Relaxed structures from a DFT study of Al on Zn's site at the threading edge (a-type) dislocation in ZnO (P63mc)

They can include metastable forms and reference structures, such as a clean host or a free molecule. Learned potentials proposed many of the starting structures, and made any amorphous part.

The defect in the dipole's cell (AlO340Zn339, charge +1), relaxed in r2SCAN:
680
Lattice="27.3351 0 0 1.646 28.0585 -0.0001 0 0 10.4225" pbc="T T T"
Zn 22.876 11.296 0
Zn 21.318 14.118 0.013
Zn 24.375 14.236 0.013
Zn 19.8 16.985 0.026
Zn 22.825 16.991 0.008
Zn 25.783 17.325 0.028
Zn 1.449 17.562 0.001
Zn 18.569 20.181 0.017
Zn 24.055 20.166 0.011
Zn 27.064 20.348 0.024
Zn 2.855 20.481 0.001
Zn 21.263 22.699 0.039
Zn 17.761 22.944 0.016
Zn 24.804 22.906 0.036
Zn 28.248 23.112 0.005
Zn 19.597 25.529 0.004
Zn 22.965 25.504 0.005
Zn 26.411 25.665 0
Zn 21.335 19.698 0.135
O 11.97 8.847 1.944
O 3.351 8.878 1.942
O 9.125 9.224 1.929
O 6.185 9.267 1.922
O 13.695 11.683 1.946
O 4.565 12 1.935
O 10.746 11.969 1.936
O 7.668 12.119 1.939
O 12.298 14.759 1.946
O 6.094 14.923 1.949
O 9.229 14.916 1.948
O 22.807 17.044 1.941
O 16.263 0.247 1.983
O 19.639 0.168 1.986
O 23.016 0.191 1.984
O 26.448 0.326 1.979
O 12.835 0.438 1.98
O 2.569 0.513 1.977
O 9.404 0.63 1.982
O 6.004 0.657 1.981
O 17.965 2.918 1.974
O 21.328 2.889 1.975
O 24.708 2.94 1.973
O 14.582 3.031 1.974
O 0.798 3.078 1.972
O 11.15 3.237 1.977
O 4.255 3.288 1.977
O 7.703 3.454 1.991
O 19.669 5.64 1.967
O 22.996 5.644 1.967
O 16.339 5.711 1.965
O 26.345 5.723 1.965
O 2.407 5.89 1.963
O 12.974 5.858 1.965
O 9.532 6.141 1.976
O 5.875 6.197 1.978
O 21.327 8.447 1.962
O 18.149 8.496 1.958
O 24.509 8.498 1.961
O 15.014 8.636 1.953
O 27.647 8.649 1.955
O 19.776 11.315 1.959
O 22.873 11.313 1.963
O 16.706 11.455 1.954
O 25.94 11.46 1.959
O 1.616 11.697 1.951
O 21.322 14.148 1.967
O 18.282 14.263 1.955
O 24.357 14.265 1.972
O 15.29 14.523 1.95
O 27.35 14.522 1.961
O 3.007 14.776 1.951
O 19.834 17.043 1.97
O 25.756 17.342 1.99
O 16.877 17.358 1.954
O 1.43 17.573 1.965
O 13.867 17.57 1.955
O 4.515 17.718 1.959
O 10.793 17.713 1.954
O 7.657 17.765 1.956
O 21.34 19.965 1.967
O 18.566 20.193 1.971
O 24.057 20.155 1.953
O 27.058 20.349 1.984
O 15.555 20.366 1.961
O 2.851 20.477 1.966
O 6.046 20.548 1.962
O 12.438 20.486 1.959
O 9.255 20.551 1.96
O 21.284 22.72 2.038
O 17.782 22.924 2.002
O 24.779 22.876 2.017
O 14.355 23.133 1.979
O 28.239 23.09 1.986
O 4.294 23.228 1.974
O 7.648 23.282 1.97
O 10.992 23.251 1.972
O 19.601 25.518 2
O 22.969 25.494 2
O 26.405 25.635 1.99
O 16.165 25.709 1.987
O 2.527 25.826 1.98
O 12.736 25.903 1.979
O 5.951 25.963 1.977
O 9.343 25.989 1.977
Zn 16.247 2.137 2.593
Zn 19.639 2.054 2.595
Zn 23.029 2.079 2.595
Zn 26.453 2.213 2.592
Zn 12.819 2.328 2.591
Zn 2.573 2.401 2.591
Zn 9.381 2.528 2.591
Zn 6.013 2.553 2.592
Zn 17.987 4.794 2.591
Zn 21.333 4.764 2.593
Zn 24.689 4.817 2.591
Zn 14.624 4.909 2.588
Zn 0.744 4.954 2.587
Zn 11.201 5.114 2.589
Zn 4.195 5.163 2.591
Zn 7.698 5.36 2.594
Zn 19.722 7.503 2.596
Zn 22.933 7.507 2.597
Zn 16.537 7.568 2.593
Zn 26.126 7.579 2.594
Zn 1.918 7.708 2.588
Zn 13.414 7.687 2.588
Zn 4.928 7.902 2.584
Zn 10.393 7.867 2.586
Zn 18.192 10.348 2.598
Zn 21.322 10.297 2.603
Zn 24.457 10.348 2.602
Zn 15.116 10.489 2.589
Zn 27.535 10.498 2.594
Zn 3.211 10.725 2.58
Zn 12.108 10.698 2.579
Zn 6.149 11.091 2.592
Zn 9.165 11.055 2.594
Zn 22.878 13.148 2.609
Zn 19.757 13.153 2.603
Zn 16.689 13.301 2.59
Zn 25.952 13.302 2.602
Zn 1.614 13.548 2.589
Zn 13.699 13.537 2.582
Zn 4.601 13.836 2.592
Zn 10.71 13.809 2.589
Zn 7.66 13.953 2.597
Zn 21.32 15.965 2.627
Zn 18.231 16.097 2.595
Zn 24.389 16.092 2.623
Zn 15.282 16.376 2.589
Zn 27.363 16.37 2.604
Zn 3.03 16.623 2.599
Zn 12.277 16.608 2.591
Zn 6.103 16.769 2.597
Zn 9.209 16.762 2.595
Zn 22.774 18.845 2.629
Zn 19.856 18.873 2.594
Zn 16.982 19.208 2.6
Zn 25.635 19.194 2.624
Zn 1.338 19.426 2.606
Zn 13.952 19.426 2.592
Zn 4.472 19.575 2.596
Zn 7.652 19.622 2.593
Zn 10.827 19.57 2.592
Zn 23.067 21.828 2.57
Zn 19.472 21.892 2.573
Zn 16.013 22.19 2.58
Zn 26.567 22.172 2.588
Zn 2.635 22.335 2.59
Zn 12.644 22.342 2.585
Zn 5.986 22.413 2.59
Zn 9.313 22.415 2.589
Zn 21.278 24.621 2.612
Zn 17.832 24.805 2.599
Zn 24.722 24.761 2.605
Zn 14.4 25.009 2.593
Zn 28.184 24.967 2.597
Zn 4.274 25.104 2.593
Zn 11.017 25.125 2.593
Zn 7.653 25.156 2.593
Zn 19.578 27.416 2.6
Zn 22.977 27.391 2.601
Zn 26.411 27.528 2.597
Zn 16.149 27.601 2.595
Zn 2.532 27.712 2.593
Zn 5.965 27.849 2.592
Zn 12.721 27.792 2.592
Zn 9.343 27.873 2.594
Zn 7.641 8.381 2.766
O 4.908 7.901 4.539
O 10.401 7.864 4.544
O 3.214 10.727 4.547
O 12.1 10.694 4.547
O 6.168 11.043 4.539
O 9.141 10.999 4.543
O 10.693 13.786 4.55
O 19.823 18.835 4.542
O 16.249 2.149 4.583
O 19.64 2.063 4.585
O 23.028 2.093 4.583
O 26.45 2.234 4.58
O 12.821 2.344 4.582
O 2.571 2.422 4.581
O 9.385 2.529 4.587
O 6.009 2.555 4.586
O 17.991 4.806 4.573
O 21.333 4.777 4.574
O 24.685 4.834 4.573
O 14.629 4.921 4.572
O 0.74 4.973 4.571
O 11.201 5.128 4.578
O 4.199 5.181 4.578
O 7.704 5.322 4.596
O 19.724 7.511 4.564
O 22.931 7.516 4.565
O 16.541 7.571 4.559
O 26.12 7.586 4.56
O 1.908 7.711 4.551
O 13.419 7.686 4.551
O 7.628 8.059 4.599
O 18.191 10.348 4.562
O 21.323 10.302 4.567
O 24.458 10.351 4.566
O 15.11 10.481 4.555
O 27.537 10.496 4.559
O 19.758 13.154 4.566
O 22.882 13.151 4.571
O 16.678 13.291 4.555
O 25.957 13.3 4.568
O 1.62 13.544 4.559
O 13.687 13.527 4.553
O 4.614 13.817 4.551
O 7.658 13.929 4.55
O 21.328 15.967 4.588
O 18.223 16.081 4.555
O 24.387 16.092 4.589
O 15.278 16.366 4.559
O 27.355 16.369 4.573
O 3.031 16.612 4.565
O 12.268 16.594 4.558
O 9.204 16.749 4.559
O 6.104 16.757 4.56
O 22.771 18.825 4.569
O 16.988 19.202 4.572
O 25.609 19.2 4.601
O 1.324 19.416 4.581
O 13.954 19.414 4.567
O 4.466 19.567 4.57
O 7.65 19.616 4.567
O 10.826 19.561 4.566
O 23.11 21.843 4.641
O 19.461 21.894 4.62
O 16.009 22.19 4.589
O 26.576 22.173 4.599
O 2.634 22.337 4.584
O 12.643 22.343 4.578
O 5.983 22.417 4.577
O 9.312 22.419 4.575
O 21.28 24.588 4.628
O 17.835 24.81 4.601
O 24.724 24.767 4.609
O 14.404 25.021 4.587
O 28.181 24.982 4.59
O 4.27 25.118 4.583
O 11.019 25.136 4.581
O 7.652 25.168 4.58
O 19.58 27.417 4.598
O 22.976 27.391 4.599
O 26.409 27.545 4.59
O 16.151 27.614 4.589
O 2.529 27.734 4.584
O 12.724 27.803 4.585
O 5.962 27.863 4.583
O 9.343 27.884 4.584
Zn 5.93 6.247 5.138
Zn 9.493 6.166 5.146
Zn 19.637 0.189 5.208
Zn 23.016 0.216 5.205
Zn 16.259 0.269 5.203
Zn 26.452 0.357 5.2
Zn 2.574 0.542 5.197
Zn 12.831 0.461 5.197
Zn 9.403 0.643 5.196
Zn 6.003 0.671 5.196
Zn 17.963 2.936 5.198
Zn 21.328 2.907 5.199
Zn 24.709 2.962 5.194
Zn 0.802 3.103 5.189
Zn 14.578 3.05 5.192
Zn 4.262 3.314 5.186
Zn 11.145 3.258 5.188
Zn 7.702 3.438 5.19
Zn 19.667 5.646 5.192
Zn 16.333 5.715 5.184
Zn 22.997 5.65 5.191
Zn 26.353 5.729 5.181
Zn 2.429 5.898 5.162
Zn 12.957 5.862 5.168
Zn 21.326 8.438 5.199
Zn 18.147 8.486 5.196
Zn 24.509 8.488 5.198
Zn 15.013 8.621 5.19
Zn 27.646 8.635 5.192
Zn 11.977 8.837 5.184
Zn 3.338 8.872 5.184
Zn 6.191 9.226 5.192
Zn 9.103 9.173 5.199
Zn 19.768 11.297 5.208
Zn 22.876 11.293 5.211
Zn 16.693 11.436 5.197
Zn 25.951 11.441 5.205
Zn 1.624 11.684 5.192
Zn 13.685 11.668 5.188
Zn 10.729 11.942 5.187
Zn 4.58 11.977 5.188
Zn 7.669 12.099 5.197
Zn 21.317 14.111 5.219
Zn 18.257 14.234 5.205
Zn 24.373 14.232 5.214
Zn 15.268 14.505 5.191
Zn 27.371 14.506 5.203
Zn 12.279 14.741 5.192
Zn 3.027 14.759 5.199
Zn 6.101 14.911 5.199
Zn 9.223 14.903 5.198
Zn 19.791 16.999 5.206
Zn 22.822 17.005 5.246
Zn 16.852 17.344 5.201
Zn 25.781 17.338 5.21
Zn 1.449 17.56 5.214
Zn 13.85 17.557 5.2
Zn 4.525 17.712 5.206
Zn 10.785 17.706 5.202
Zn 7.657 17.761 5.203
Zn 18.544 20.188 5.206
Zn 24.047 20.164 5.238
Zn 15.538 20.368 5.207
Zn 27.073 20.36 5.215
Zn 2.859 20.483 5.211
Zn 12.431 20.488 5.205
Zn 6.048 20.553 5.206
Zn 9.254 20.555 5.204
Zn 21.274 22.7 5.23
Zn 17.765 22.944 5.216
Zn 24.804 22.905 5.211
Zn 28.251 23.117 5.212
Zn 4.298 23.247 5.204
Zn 14.349 23.15 5.204
Zn 7.649 23.297 5.201
Zn 10.992 23.265 5.201
Zn 19.595 25.531 5.216
Zn 22.967 25.509 5.22
Zn 16.157 25.733 5.206
Zn 26.415 25.669 5.21
Zn 2.535 25.857 5.204
Zn 12.733 25.923 5.201
Zn 5.954 25.984 5.2
Zn 9.343 26.007 5.2
Zn 21.279 19.71 5.357
O 9.125 9.224 7.141
O 6.184 9.267 7.133
O 4.564 12 7.147
O 10.747 11.969 7.147
O 16.266 0.242 7.196
O 19.641 0.158 7.198
O 23.013 0.182 7.196
O 26.445 0.322 7.191
O 12.835 0.438 7.191
O 2.568 0.513 7.189
O 9.404 0.631 7.193
O 6.004 0.658 7.192
O 17.967 2.915 7.186
O 21.328 2.885 7.186
O 24.706 2.937 7.185
O 14.584 3.03 7.185
O 0.796 3.077 7.183
O 11.15 3.237 7.189
O 4.255 3.288 7.188
O 7.702 3.454 7.202
O 19.67 5.639 7.179
O 22.996 5.643 7.179
O 16.341 5.71 7.177
O 26.344 5.723 7.177
O 2.406 5.89 7.175
O 12.975 5.857 7.176
O 9.532 6.141 7.188
O 5.874 6.197 7.189
O 21.328 8.448 7.173
O 18.151 8.499 7.17
O 24.508 8.5 7.172
O 15.015 8.635 7.164
O 27.645 8.651 7.167
O 11.971 8.847 7.156
O 3.35 8.877 7.153
O 19.781 11.323 7.172
O 22.873 11.319 7.175
O 16.707 11.452 7.164
O 25.935 11.468 7.172
O 1.615 11.697 7.161
O 13.696 11.683 7.158
O 7.668 12.12 7.15
O 21.337 14.171 7.175
O 18.283 14.254 7.165
O 24.342 14.287 7.177
O 15.293 14.524 7.162
O 27.347 14.519 7.172
O 3.004 14.777 7.163
O 12.3 14.76 7.158
O 6.093 14.923 7.16
O 9.229 14.915 7.159
O 19.824 17.02 7.156
O 22.821 17.207 7.237
O 25.765 17.33 7.178
O 16.883 17.362 7.171
O 1.429 17.576 7.179
O 13.869 17.571 7.166
O 4.515 17.719 7.17
O 10.794 17.714 7.166
O 7.657 17.765 7.167
O 21.369 19.748 7.239
O 23.988 20.015 7.247
O 18.585 20.196 7.169
O 15.553 20.372 7.171
O 27.049 20.352 7.182
O 2.852 20.48 7.177
O 6.045 20.548 7.173
O 12.438 20.486 7.171
O 9.255 20.551 7.172
O 21.284 22.659 7.24
O 24.782 22.838 7.21
O 17.771 22.928 7.206
O 14.35 23.136 7.188
O 28.242 23.089 7.196
O 4.296 23.229 7.185
O 7.648 23.283 7.181
O 10.991 23.252 7.182
O 19.603 25.502 7.213
O 22.968 25.467 7.216
O 26.404 25.624 7.201
O 16.163 25.71 7.197
O 2.528 25.826 7.191
O 12.735 25.905 7.19
O 5.952 25.964 7.188
O 9.342 25.99 7.188
Zn 19.64 2.047 7.807
Zn 16.248 2.134 7.804
Zn 23.028 2.072 7.806
Zn 26.451 2.21 7.803
Zn 12.82 2.329 7.802
Zn 2.572 2.401 7.802
Zn 9.381 2.528 7.803
Zn 6.013 2.554 7.803
Zn 17.988 4.792 7.803
Zn 21.333 4.761 7.804
Zn 24.688 4.815 7.802
Zn 14.626 4.908 7.799
Zn 0.743 4.953 7.799
Zn 11.202 5.114 7.801
Zn 4.194 5.163 7.802
Zn 7.698 5.361 7.805
Zn 19.723 7.503 7.808
Zn 22.933 7.506 7.809
Zn 16.539 7.569 7.804
Zn 26.125 7.579 7.806
Zn 1.916 7.709 7.8
Zn 13.415 7.686 7.799
Zn 4.927 7.902 7.796
Zn 10.393 7.867 7.797
Zn 21.323 10.298 7.814
Zn 24.455 10.349 7.814
Zn 18.197 10.351 7.808
Zn 15.116 10.487 7.801
Zn 27.531 10.502 7.805
Zn 3.209 10.724 7.791
Zn 12.109 10.699 7.79
Zn 6.149 11.092 7.803
Zn 9.165 11.056 7.805
Zn 19.77 13.163 7.814
Zn 22.879 13.151 7.826
Zn 16.689 13.297 7.803
Zn 25.94 13.31 7.811
Zn 1.612 13.546 7.8
Zn 13.701 13.538 7.793
Zn 4.599 13.837 7.803
Zn 10.711 13.81 7.8
Zn 7.66 13.954 7.808
Zn 21.318 15.983 7.823
Zn 18.225 16.083 7.808
Zn 24.405 16.101 7.828
Zn 15.283 16.378 7.8
Zn 27.37 16.364 7.817
Zn 3.03 16.624 7.81
Zn 12.278 16.609 7.802
Zn 6.103 16.769 7.809
Zn 9.21 16.762 7.807
Zn 19.764 18.82 7.84
Al 22.757 18.886 7.823
Zn 16.976 19.219 7.806
Zn 25.691 19.162 7.843
Zn 1.341 19.431 7.814
Zn 13.951 19.427 7.804
Zn 4.472 19.575 7.808
Zn 7.652 19.622 7.805
Zn 10.827 19.57 7.804
Zn 19.432 21.912 7.802
Zn 23.101 21.901 7.809
Zn 16.002 22.197 7.795
Zn 26.585 22.173 7.811
Zn 2.641 22.337 7.803
Zn 12.641 22.343 7.797
Zn 5.987 22.414 7.801
Zn 9.312 22.415 7.8
Zn 21.273 24.589 7.817
Zn 24.728 24.743 7.811
Zn 17.827 24.807 7.813
Zn 14.398 25.012 7.806
Zn 28.187 24.967 7.81
Zn 4.275 25.105 7.805
Zn 11.017 25.125 7.804
Zn 7.654 25.157 7.804
Zn 19.58 27.407 7.811
Zn 22.976 27.374 7.812
Zn 26.409 27.52 7.808
Zn 16.148 27.601 7.806
Zn 2.532 27.712 7.805
Zn 5.965 27.85 7.803
Zn 12.721 27.793 7.804
Zn 9.343 27.873 7.806
Zn 7.641 8.382 7.977
O 22.775 18.816 9.596
O 16.25 2.148 9.794
O 19.64 2.062 9.795
O 23.028 2.091 9.794
O 26.449 2.233 9.791
O 12.821 2.344 9.794
O 2.57 2.421 9.792
O 9.385 2.529 9.798
O 6.009 2.555 9.798
O 17.991 4.805 9.784
O 21.333 4.777 9.785
O 24.684 4.833 9.784
O 14.629 4.921 9.783
O 0.739 4.972 9.782
O 11.201 5.128 9.789
O 4.198 5.181 9.79
O 7.704 5.322 9.807
O 19.725 7.511 9.776
O 22.931 7.517 9.776
O 16.542 7.572 9.77
O 26.119 7.587 9.771
O 1.908 7.712 9.762
O 13.419 7.686 9.763
O 4.908 7.901 9.75
O 10.401 7.864 9.755
O 7.629 8.059 9.81
O 18.192 10.349 9.772
O 21.324 10.303 9.778
O 24.457 10.352 9.777
O 15.111 10.482 9.766
O 27.537 10.497 9.77
O 3.214 10.727 9.758
O 12.1 10.695 9.758
O 6.168 11.043 9.75
O 9.141 10.999 9.755
O 19.761 13.157 9.775
O 22.883 13.156 9.785
O 16.68 13.292 9.767
O 25.954 13.302 9.775
O 1.621 13.543 9.77
O 13.689 13.529 9.763
O 4.614 13.818 9.762
O 10.694 13.786 9.761
O 7.659 13.93 9.762
O 21.32 15.965 9.77
O 18.232 16.084 9.768
O 24.4 16.089 9.779
O 15.284 16.369 9.77
O 27.355 16.368 9.786
O 3.031 16.612 9.776
O 12.271 16.595 9.769
O 9.205 16.749 9.77
O 6.104 16.757 9.771
O 19.848 18.822 9.777
O 17.008 19.207 9.776
O 25.611 19.178 9.805
O 1.318 19.418 9.788
O 13.963 19.414 9.779
O 4.464 19.567 9.781
O 7.65 19.617 9.778
O 10.83 19.561 9.777
O 23.106 21.846 9.832
O 19.45 21.902 9.83
O 16.007 22.19 9.801
O 26.569 22.164 9.815
O 2.632 22.336 9.796
O 12.643 22.343 9.79
O 5.982 22.416 9.788
O 9.312 22.418 9.787
O 21.278 24.582 9.828
O 17.834 24.809 9.812
O 24.723 24.757 9.811
O 14.404 25.02 9.799
O 28.179 24.978 9.802
O 4.269 25.117 9.794
O 11.018 25.135 9.793
O 7.652 25.167 9.791
O 19.581 27.415 9.808
O 22.976 27.387 9.808
O 26.408 27.541 9.8
O 16.151 27.614 9.8
O 2.528 27.731 9.795
O 12.724 27.803 9.796
O 5.961 27.862 9.794
O 9.342 27.884 9.795
Zn 5.93 6.247 10.349
Zn 19.638 0.186 10.419
Zn 23.015 0.214 10.415
Zn 16.261 0.268 10.413
Zn 26.451 0.356 10.411
Zn 2.572 0.541 10.408
Zn 12.831 0.461 10.409
Zn 9.403 0.642 10.407
Zn 6.003 0.67 10.407
Zn 17.964 2.935 10.408
Zn 21.328 2.906 10.41
Zn 14.579 3.05 10.403
Zn 24.708 2.961 10.405
Zn 0.801 3.103 10.401
Zn 4.262 3.314 10.397
Zn 11.145 3.258 10.399
Zn 7.701 3.438 10.401
Zn 19.667 5.646 10.402
Zn 16.333 5.715 10.395
Zn 22.997 5.65 10.402
Zn 26.352 5.73 10.392
Zn 2.429 5.897 10.373
Zn 12.957 5.862 10.379
Zn 9.493 6.166 10.358
Zn 21.326 8.44 10.41
Zn 18.147 8.488 10.406
Zn 24.509 8.489 10.409
Zn 15.014 8.622 10.401
Zn 27.645 8.635 10.403
Zn 11.977 8.838 10.395
Zn 3.338 8.872 10.396
Zn 6.191 9.226 10.404
Zn 9.103 9.174 10.41
Zn 19.77 11.3 10.418
Zn 16.694 11.437 10.409
Zn 25.951 11.443 10.415
Zn 1.624 11.683 10.404
Zn 13.686 11.669 10.399
Zn 10.73 11.943 10.398
Zn 4.58 11.977 10.399
Zn 7.669 12.1 10.408
Zn 18.259 14.234 10.418
Zn 15.27 14.507 10.402
Zn 27.371 14.504 10.415
Zn 12.28 14.741 10.404
Zn 3.027 14.759 10.41
Zn 6.101 14.911 10.41
Zn 9.223 14.904 10.409
Zn 16.859 17.349 10.408
Zn 13.853 17.557 10.413
Zn 4.525 17.712 10.418
Zn 10.787 17.706 10.413
Zn 7.658 17.761 10.414
Zn 15.552 20.363 10.421
Zn 12.437 20.486 10.416
Zn 6.047 20.553 10.417
Zn 9.255 20.554 10.415
Zn 14.349 23.149 10.418
Zn 4.297 23.246 10.417
Zn 7.649 23.297 10.413
Zn 10.992 23.264 10.413
Zn 16.157 25.733 10.419
Zn 2.532 25.855 10.416
Zn 12.733 25.923 10.412
Zn 5.953 25.984 10.411
Zn 9.342 26.006 10.411
